Crystal	Space group	Functional	E_f [eV/atom]
orthorhombic Hf2TiRh3Ni2B	Amm2, #38	vdW-DF2	-0.68